First-principles data

## Si(100)-(2×1) with 0.5 ML OH and 0.5 ML H, one of each per dimer, every OH on the same side of the dimer row, reaction O-H* + Hf(NEtMe)4 → O-Hf(NEtMe)3* + HNEtMe (first ligand exchange), slab model with a 1.18 nm² lateral cell
HSE06-D3(BJ)//r²SCAN+rVV10 results
remark: not checked against measurements; crowded by its periodic images
reactant adsorption energy (negative if bound): -1.35 eV

## α-cristobalite SiO<sub>2</sub>(101) surface with a single-silanol density of 4.9 nm⁻², reaction O-TaCl4* + GeH4 → O-TaHCl3* + GeH3Cl (ligand swap with a co-reactant; following O-H* + TaCl5 → O-TaCl4* + HCl; the grafted Ta is bonded to one O and one OH of the surface), slab model with a 1.63 nm² lateral cell
r²SCAN+rVV10 results
remark: not checked against measurements
reactant adsorption energy (negative if bound): -0.27 eV
net reaction energy including product desorption, from separated reactants to separated products: 0.96 eV
best-site reaction energy including product desorption, from separated reactants to separated products (best of the sites found): 0.77 eV
E<sub>rxn</sub> with the gaseous product still adsorbed, relative to the separated reactants: 0.50 eV
E<sub>des</sub> of the gaseous product: 0.47 eV